Calculated properties

The reaction MoOCl4 → MoCl4* + O* on bare (100) face of TiC (lateral cell area: 1.21 nm²) was studied in r²SCAN+rVV10, where its Mo-O distance at the transition state (a bond that the reaction breaks) equals 2.02 Å and its lower bound on the transition state's imaginary frequency equals 579 cm-1.
The reaction Mo(CO)6 → Mo(CO)5* + CO on hydroxylated rutile-type SnO2(110) with 4.7 μ1-OH and 4.7 μ2-OH per nm² (lateral cell area: 1.29 nm²) was studied in r²SCAN+rVV10 (remark: sensitive to the slab's thickness), where its Mo-O distance at the transition state (a bond that the reaction forms) equals 2.65 Å, its Mo-C distance at the transition state (a bond that the reaction breaks) equals 2.74 Å, its lower bound on the transition state's imaginary frequency equals 117 cm-1 and its zero-point correction to the transition-state energy (relative to the separated reactants) equals -0.03 eV.
The reaction MoO2Cl2 → MoOCl2* + O* on bare NiSi(010), in the setting Pnma, whose b is the shortest axis (1.13 nm² cell) was studied in r²SCAN+rVV10 (remark: other bonds change too; the slab has a lower form), where its Mo-O distance at the transition state (a bond that the reaction breaks) equals 2.92 Å and its lower bound on the transition state's imaginary frequency equals 152 cm-1.
Within r²SCAN+rVV10, the reaction Mo(CO)6 → Mo(CO)5* + CO on surface-hydroxylated (-111)-oriented monoclinic HfO2 carrying 2.3 terminally bound and 2.3 bridged OH per nm² (lateral cell area: 1.31 nm²) is found to have a Mo-O distance at the transition state (a bond that the reaction forms) of 2.75 Å, a Mo-C distance at the transition state (a bond that the reaction breaks) of 2.82 Å, a lower bound on the transition state's imaginary frequency of 127 cm-1 and a zero-point correction to the transition-state energy (relative to the separated reactants) of -0.02 eV.
Within r²SCAN+rVV10, the reaction MoO2(acac)2 → MoO(acac)2* + O* (MoO2(acac)2 = bis(acetylacetonato)dioxomolybdenum) on clean Ru(0001) (lateral cell area: 1.57 nm²) (remark: an unconfirmed saddle) is found to have a Mo-O distance at the transition state (a bond that the reaction breaks) of 2.66 Å and a lower bound on the transition state's imaginary frequency of 50 cm-1.
Within r²SCAN+rVV10, the reaction MoOCl4 → MoOCl3* + Cl* (opening one of the surface's Si-O bonds) on F-terminated amorphous SiO2 (4.1 F nm⁻²) (lateral cell area: 1.45 nm²) (remark: one patch of a glass that a learned potential made; the slab has a lower form) is found to have a Mo-O distance at the transition state (a bond that the reaction forms) of 2.00 Å, a Cl-Si distance at the transition state (a bond that the reaction forms) of 2.12 Å, a Mo-Cl distance at the transition state (a bond that the reaction breaks) of 2.76 Å, a O-Si distance at the transition state (a bond that the reaction breaks) of 2.24 Å and a lower bound on the transition state's imaginary frequency of 70 cm-1.